At the DFT (r2SCAN) level, a neutral vacancy on the rhodium sublattice in orthorhombic AgAuRhY (space group Pmmm) (32-atom simulation cell, with respect to the elemental phases) shows a formation enthalpy of 1.5 eV.